DFT results

Within DFT (r2SCAN), Si incorporated on the P sublattice (site 4 of 6) in trigonal AlB2P3 (P3m1, No. 156) (1-in-18 replacement) is found to have a substitutional energy of 2.01 eV.
Within DFT-PBEsol, Y incorporated on the Mo sublattice in trigonal molybdenum phosphide (P3m1, No. 156) (1-in-18 replacement) is found to have a substitutional energy of 0.51 eV.
Hf incorporated on the Ta sublattice in tetragonal TaRuPd2 (P4/mmm, No. 123) (1-in-8 replacement) was studied in MACE-MPA-0 (machine-learned potential), where its substitutional energy equals -0.92 eV.
Within BEEF-vdW, Pt incorporated on the Pd sublattice (5-fold site) in orthorhombic La2Pd3TiGe4 (C222, No. 21) (1-in-9 replacement) (remark: doubtful: it includes the strain energy of another functional's geometry) is found to have a substitutional energy of -0.35 eV.
Within hybrid DFT (HSE06), Ni incorporated on the Li sublattice in monoclinic lithium cuprate (C2/m, No. 12) (1-in-12 replacement) (remark: doubtful: it includes the strain energy of another functional's geometry) is found to have a substitutional energy of 2.94 eV.
Li incorporated on the Na sublattice in tetragonal NaBe4As3 (P4/mmm, No. 123) (1-in-8 replacement) was studied in SevenNet-l3i5 (machine-learned potential), where its substitutional energy equals 0.32 eV.
Hg substituting for Al (site 4 of 6) in Ru2NiAgAl6 (C2) (1 in 18) was studied in BEEF-vdW (remark: doubtful: it includes the strain energy of another functional's geometry), where its substitutional energy equals 2.23 eV.
Within MACE-MPA-0 (machine-learned potential), Li incorporated on the Pd sublattice (site 2 of 3) in rhombohedral Mg2Pd3Sn2 (R3m, No. 160) (1-in-12 replacement) is found to have a substitutional energy of 0.78 eV.
Hg substituting for Zn in YHfZn2 (P4/mmm) (1 in 16) was studied in r2SCAN+rVV10, where its substitutional energy equals 0.07 eV.
Within DFT (r2SCAN), C incorporated on the N sublattice (site 1 of 2) in orthorhombic Al4N3P (Cmc21, No. 36) (1-in-18 replacement) is found to have a substitutional energy of 3.68 eV.
Within hybrid DFT (HSE06), I substituting for S (site 2 of 3) in monoclinic Ga2S3 (Cc) (1 in 18) (remark: doubtful: it includes the strain energy of another functional's geometry) is found to have a substitutional energy of 2.07 eV.
Te incorporated on the As sublattice (site 1 of 2) in orthorhombic ordered LaAs0.8Sb0.2 (Immm, No. 71) (1-in-12 replacement) was studied in BEEF-vdW, where its substitutional energy equals -0.60 eV.
Within DFT-PBEsol, Ni incorporated on the Bi sublattice in monoclinic Ba2BiTaO6 (1-in-4 replacement) is found to have a substitutional energy of 2.09 eV.
Within r2SCAN+D3(BJ)-ATM, Na incorporated on the Ba sublattice (12-fold site) in trigonal Ba3SrNb2O9 (P-3m1, No. 164) (1-in-9 replacement) (remark: doubtful: the cell's symmetry or starting geometry may have kept it from a lower structure) is found to have a substitutional energy of 5.53 eV.
Within DFT (r2SCAN), P substituting for Te in K2PtTe2 (C2/m) (1 in 14) is found to have a substitutional energy of 1.22 eV.
Within BEEF-vdW, Zn incorporated on the Al sublattice (13-fold site) in monoclinic Ru5Al6 (C2/m, No. 12) (1-in-18 replacement) is found to have a substitutional energy of 1.47 eV.
Within vdW-DF-C09, Al incorporated on the Sn sublattice (next to 5 Se and 1 Te) in monoclinic ordered SnSe1.5Te0.5 (Pm, No. 6) (1-in-8 replacement) (remark: doubtful: it includes the strain energy of another functional's geometry) is found to have a substitutional energy of -0.78 eV.
Si incorporated on the S sublattice in 2H-tungsten disulfide (P63/mmc, No. 194) (1-in-16 replacement) was studied in BEEF-vdW, where its substitutional energy equals 3.72 eV.
As incorporated on the Te sublattice in rhombohedral ScTlTe2 (R-3m, No. 166) (1-in-14 replacement) was studied in r2SCAN+SOC (remark: doubtful: it includes the strain energy of another functional's geometry), where its substitutional energy equals 0.91 eV.
Bi incorporated on the Sn sublattice (next to 3 Ni and 3 Pd) in trigonal PdAuNiSn2 (P3m1, No. 156) (1-in-12 replacement) was studied in DFT (r2SCAN), where its substitutional energy equals 0.91 eV.
Au incorporated on the Al sublattice (site 1 of 2) in D022 titanium trialuminide (I4/mmm, No. 139) (1-in-27 replacement) was studied in BEEF-vdW (remark: doubtful: it includes the strain energy of another functional's geometry), where its substitutional energy equals 0.85 eV.
Within hybrid DFT (HSE06), Ge substituting for Al (next to 6 Al and 6 Ta) in TiTa5Al2C4 (P3m1) (1 in 8) is found to have a substitutional energy of 0.61 eV.
Within hybrid DFT (HSE06), Au substituting for Cu in stannite Cu2CdSnS4 (I-42m) (1 in 8) (remark: doubtful: it includes the strain energy of another functional's geometry) is found to have a substitutional energy of 1.05 eV.
P incorporated on the As sublattice (next to 1 Ga and 3 In) in triclinic In6GaAs3Sb4 (P1, No. 1) (1-in-6 replacement) was studied in PET-OMat-S (machine-learned potential), where its substitutional energy equals 0.09 eV.
Mo incorporated on the Fe sublattice in monoclinic Hf5FeSb2 (C2/c, No. 15) (1-in-4 replacement) was studied in DFT (r2SCAN), where its substitutional energy equals 0.33 eV.
Br incorporated on the Cl sublattice in a sheet of lithium hafnium chloride (1-in-24 replacement) was studied in DFT-PBEsol, where its substitutional energy equals 0.43 eV.
Ti incorporated on the Zr sublattice (8-fold site) in hexagonal Zr5Ir3 (P63/mcm, No. 193) (1-in-20 replacement) was studied in hybrid DFT (HSE06), where its substitutional energy equals -0.23 eV.
Sn incorporated on the Si sublattice in orthorhombic nickel monosilicide (Pmmn, No. 59) (1-in-16 replacement) was studied in DFT (LDA) (remark: doubtful: it includes the strain energy of another functional's geometry), where its substitutional energy equals 2.03 eV.
Ni incorporated on the Co sublattice in tetragonal Sc3Co2Ga (P4/mmm, No. 123) (1-in-8 replacement) was studied in DFT (r2SCAN) (remark: doubtful: it includes the strain energy of another functional's geometry), where its substitutional energy equals -0.30 eV.
Sn incorporated on the Pb sublattice (next to 3 S and 3 Se) in monoclinic Pb5S2Se2Te (Cm, No. 8) (1-in-15 replacement) was studied in hybrid DFT (HSE06), where its substitutional energy equals 0.46 eV.
Within DFT (r2SCAN), Zr substituting for Ti (7-fold site) in Ti5Se4 (I4/m) (1 in 15) is found to have a substitutional energy of -0.01 eV.
Mo incorporated on the W sublattice in cubic WMnRu2 (Fm-3m, No. 225) (1-in-8 replacement) was studied in DFT (r2SCAN) (remark: doubtful: it includes the strain energy of another functional's geometry), where its substitutional energy equals 0.25 eV.